{"compound": "P substituting for Al at the Σ3 (112)[1-10] symmetric tilt grain boundary in CsCl-type IrAl", "system": "substituting on the most open Al site, one solute atom per 0.88 nm²", "method": "r2SCAN", "remark": "not checked against measurements", "segregation energy from a substitutional site in bulk IrAl (negative if bound) [eV]": -0.49}
{"compound": "bare Mo(110) surface", "system": "reaction MoCl5 → MoCl4* + Cl* at a full inhibitor layer of acetylacetone (enol) (bound by Hacac → C5H7O2* + ½ H2; 3.3 per nm²), 1.54 nm² cell", "method": "optB88-vdW//r²SCAN+rVV10", "remark": "not checked against measurements; a product has no bond to the surface, and might desorb", "reaction energy (from the separated reactants to the adsorbed products) [eV]": -1.13}
{"compound": "amorphous Si3N4 with 4.3 NH2 and 4.3 NH per nm²", "system": "reaction Mo(CO)6 → MoC6O6(NH2)* (in which the surface's Si-N bond parts, with what it took from the surface in brackets) at a full inhibitor layer of butyltrihydroxysilane (bound by Si(nBu)(OH)3 + NH2* → SiC4H11O3* + NH3; 3.4 per nm²), less one molecule per cell,, 1.16 nm² cell, gas at 10 Pa", "method": "transition-state theory on r²SCAN+rVV10", "remark": "not checked against measurements; its edge-sharing tetrahedra may be unusually reactive; one patch of a glass that a learned potential made; the reference layer relaxed to a lower form; the slab has a lower form; with estimated vibrations", "log10 of the prefactor of the reaction from the adsorbed state in s⁻¹ (250 °C)": 12.2, "log10 of the rate constant of the reaction from the adsorbed state in s⁻¹ (250 °C)": -8.3}
{"compound": "α-Al2O3 (0001) (hydroxylated, bridging OH: 15.3 nm⁻²)", "system": "Si atom (in C3H9Si; bonded to 3 C, and to O of the surface) of the adsorbed product of the step O-H* + SiMe3Cl → O-SiMe3* + HCl, coverage 0.73 per nm²", "method": "r²SCAN on r²SCAN+rVV10 geometries", "remark": "the product may have lower forms", "Bader charge of Si (ground state) [e]": 2.91, "Bader charge of Si (with the core hole, counting its charge) [e]": 2.22, "adsorbate's gain of Bader electrons with the core hole (which overstates the charge transfer)": 0.26}
{"compound": "tantalum nitride TaN", "space_group": "P-6m2, No. 187", "system": "He at an interstitial site (He_i), most stable site, He next to 3 N and 6 Ta", "method": "r2SCAN", "shortest He-N distance [Å]": 1.83, "shortest He-Ta distance [Å]": 2.26, "distance of He from the nearest ideal N site [Å]": 1.70}
{"compound": "gaseous CrCl4", "system": "name: chromium tetrachloride", "method": "ωB97M-V//ωB97X-D3(BJ)", "remark": "not checked against measurements; unsure, as CCSD(T) disagrees", "vertical ionization energy [eV]": 10.78, "adiabatic ionization energy [eV]": 10.60, "adiabatic electron affinity [eV]": 4.32}
{"compound": "amorphous In-Ga-Zn oxide (In:Ga:Zn = 1:1:2)", "system": "Zn atom (bonded to 4 O at 1.94 to 2.16 Å), defect-free, quenched sample 4", "method": "HSE06 on r²SCAN geometries", "remark": "such values missed their lab check; a learned potential made the glass", "quadrupole coupling C_Q of ⁶⁷Zn [MHz]": 22.4}
{"compound": "gaseous CuBr2⁻", "system": "singlet, anion of: copper dibromide", "method": "ωB97X-D3(BJ)", "Cu-Br distance (center to ligand) [Å]": 2.277, "Br-Cu-Br angle [degrees]": 180}
{"compound": "gaseous BH2(vinyl)", "system": "name: vinylborane", "method": "ωB97X-D3(BJ)", "zero-point energy [eV]": 1.718, "lowest harmonic wavenumber [cm-1]": 206, "highest harmonic wavenumber [cm-1]": 3229}
{"compound": "dissociation of adsorbed CH3OH into adsorbed CH3O and H on Ru(0001) with 1.3 preadsorbed ethylbenzene molecules per nm²", "system": "1.59 nm² cell, PhEt: ethylbenzene", "method": "optB88-vdW//rev-vdW-DF2", "remark": "not checked against measurements", "reaction energy (each species adsorbed separately) [eV]": -0.61}
{"compound": "[MoCl5(H2O)]⁻ + Cl⁻ = [MoCl6]²⁻ + H2O (aqueous)", "method": "r²SCAN-D4/SMD//B3LYP-D4 with no outer waters", "remark": "the same calculation in ωB97M-V/SMD missed its lab check; the method's mean absolute error on like measurements is 8.8 log units; a species may have a lower form", "log10 of the binding constant at 25 °C": 4.7}
{"compound": "scandium silicide ScSi", "space_group": "Cmcm, No. 63", "system": "silicon displaced off-center from the scandium lattice site", "method": "r²SCAN + dilute-defect thermodynamics", "remark": "not checked against measurements", "effective formation energy at low temperature (stoichiometric crystal) [eV]": 2.97}